rVV10 run on KrF2 [No. 225] finished: volume = 18.6 A^3/atom
B3PW91 run on SnPtS4 [No. 164] finished: calculated lowest direct band-gap energy E_dir = 2.435 eV
WC run on Sr2FeTaO6 [No. 123] finished: magnetization M = 0.38 μB per atom
r²SCAN run on Mn6BGe2 [No. 189], +1.5% [11-20] uniaxial strain, lateral dimensions fixed finished: magnetization M = 2.11 μB per atom